DFT results

At the HSE06 hybrid DFT level, AgCuI2 in I-42d, No. 122 shows a calculated band gap Eg of 2.42 eV.